DFT results

BeTe$_2$Zn (Pmc2$_1$) by r²SCAN+rVV10 → cell volume per atom 25.2 Å³/atom
HfPd$_3$Rb$_2$S$_6$ (Fmmm) by DFT (r2SCAN) → electron density-of-states effective mass 1.3 m0, effective density of states in the conduction band at room temperature 3.6e+19 cm^-3, ΔE to next CB 0.14 eV, hole mass 2.2 m0, m*$_{DOS}$,h 5.4 m0, VB effective density of states at room temperature 3.2e+20 cm^-3
CNbTi$_2$Zn (P4/mmm) by DFT (r2SCAN) → net spin moment 0.00 μ_B/atom
CS$_3$Sc$_8$Se$_4$ (R$\bar{3}$m) by DFT (r2SCAN) → S 3p orbital occupancy per atom 4.7, mean energy of the filled sulfur 3p states measured from the Fermi level -5.74 eV
CeCs$_3$Pm$_2$S$_6$ (C2/m) by r²SCAN+rVV10 → m$_e$* 0.56 m0
BiK$_2$Rb (Fm$\bar{3}$m) by r²SCAN+rVV10 → average atomic basin volume of rubidium from Bader analysis 33.0 Å³, average atomic basin volume of potassium from Bader analysis 24.6 Å³, average atomic basin volume of bismuth from Bader analysis 76.7 Å³
B2BaNiO5 (P1) by r²SCAN+U shifted to the HSE06 gap → optical absorption edge at 1 μm⁻¹ (direct transitions only) 4.36 eV, calculated absorption onset relative to the band gap 0.03 eV, optical absorption edge at 10 μm⁻¹ (direct transitions only) 5.60 eV, absorption coefficient at 589 nm from direct transitions 0.00 per μm, theoretical maximum power conversion efficiency of a 0.5 μm thick solar cell from direct absorption 0.0 %
La3Pd2Sb4 (C2/m) by r²SCAN+rVV10 → La 5d orbital occupancy per atom 2.1, mean energy of the filled lanthanum 5d states measured from the Fermi level -2.55 eV, La 4f orbital occupancy per atom 0.2, mean energy of the filled lanthanum 4f states measured from the Fermi level -1.66 eV, Pd 4d orbital occupancy per atom 9.3, mean energy of the filled palladium 4d states measured from the Fermi level -3.36 eV
AlCrF$_6$ (Fm$\bar{3}$m) by hybrid DFT (HSE06) → largest sphere-integrated Cr moment magnitude 2.42 μB
C$_{16}$H$_{32}$N$_8$O$_4$PtS$_4$ (P$\bar{1}$) by DFT (r2SCAN) → r2SCAN band gap before spin-orbit correction 2.45 eV
Li$_4$MnO$_6$Pb (C2) by r²SCAN+U → nearest-neighbour bond length d(Mn–O) 1.92 angstrom, nearest-neighbour bond length d(Li–O) 1.97 angstrom, nearest-neighbour bond length d(Pb–O) 2.16 angstrom
Au$_5$Ca$_2$Zn$_5$ (Pmmm) by DFT (r2SCAN) → cell volume per atom 18.7 Å³/atom